Calculated properties

| compound | case | functional | highest Hirshfeld-partitioned spin population at a single Cl center | Hirshfeld spin population on the trimethylsiloxy ligand |
|---|---|---|---|---|
| gaseous NbCl4(OSiMe3)⁺ | doublet, cation of: tetrachloro(trimethylsiloxo)niobium | ωB97X-D3(BJ) | 0.50 | 0.00 |